Computed values

Compound	Space group	Case	Functional	Result
TlSb2	P6/mmm	on the lattice of TlBi2	DFT-r2SCAN	average nearest-neighbor distance 3.339 Å; avg. NN distance at the Sb site (11 neighbors) 3.546 Å
Rb2PdF3Cl	Amm2	-	SevenNet-0 (machine-learned potential)	polycrystalline shear modulus in the Voigt-Reuss-Hill approximation 8.70 GPa; aggregate Young's modulus Y (VRH) 21.89 GPa; VRH Poisson's ratio 0.258; longitudinal wave speed cL in a polycrystal 2.698 km/s; polycrystalline shear wave velocity 1.541 km/s; Debye temperature from elastic wave velocities 176.9 K
Ga4PBi3	P-43m, no. 215	at the lattice parameters of Ga4AsBi3	DFT (LDA)	theoretical bandgap 0.00 eV
antiperovskite Ca3SnO	Pm-3m	-	SevenNet-0 (machine-learned potential)	compression modulus 53 GPa